| Compound | Space group | System | Theory | Remark | Result |
|---|---|---|---|---|---|
| wurtzite GaN | P63mc | vacancy of Ga next to interstitial H, charge -1, spin 1/2, about C1 symmetry, nucleus: Ga with 4 N at 1.93 to 1.95 Å, 1.93 Å from the atom with the most spin | DD-PBE0 on HSE06 geometries | - | ⁶⁹Ga quadrupole coupling constant 11.6 MHz; spin-up minus spin-down electron count in the atom's Voronoi cell -0.004 electrons |
| aqueous cleavage of the B-O bond of B(OH)2-OSi(OH)3 (a cluster model of borosilicate glass) by water (helped by acetic acid) | - | extra explicit waters: 3, etchant: 1 M, mechanism: associative | ωB97M-V/SMD//B3LYP-D4 | this method missed its lab check | ΔG(separated reactants → reactant complex) at 25 °C 7.2 kJ/mol; ΔG of TS1 for B-O bond formation at 25 °C with respect to the separate reactants 39.0 kJ/mol; ΔG for forming the first intermediate, an adduct, from the separate reactants at 25 °C 26.0 kJ/mol; Gibbs energy ΔG of the 2nd intermediate (addition complex) relative to the infinitely separated reactants at 25 °C 45.1 kJ/mol; relative Gibbs energy of TS3 (B-O scission, 25 °C, separated reactants = 0) 46.8 kJ/mol; relative Gibbs energy of the post-reaction complex (25 °C, separated reactants as zero) 12.3 kJ/mol |
| wurtzite GaN with Lu on 41.7% of the cation sites | - | stress-free, one quasi-random Ga28Lu20N48 cell | DFT-HSE06 | not checked against measurements | piezoelectric coupling coefficient k_t^2 13.0 % |
| dissociation of adsorbed N2H4 into adsorbed NH2NH and H on NH-precovered Rh(111) (7.9 NH per nm²) | - | cell cross-section 1.01 nm^2 | harmonic transition-state theory on optB88-vdW//rev-vdW-DF2 | the same calculation in rev-vdW-DF2 missed its lab check on clean surfaces' barriers; the layer rearranges into a higher form than its reference, and a lower one may exist | log10(k_f/s⁻¹) at 200 °C 1.6; log10(k_f/s⁻¹) at 300 °C 3.7; log10(k_f/s⁻¹) at 400 °C 5.1; log10 of the reverse rate constant in s⁻¹ at 300 °C, per site at unit coverages 10.4; log10 of the unblocked reaction probability per gas-surface encounter at 300 °C (no blocking by the layer) -8.9 |